Computed values

* tetragonal Sr8Sb5Te [I-4, no. 82], substitutional Ca on the Sr site (Ca_Sr) (site 1 of 2), 1 out of 16: PET-OMat-S (machine-learned potential) substitution energy 0.1 eV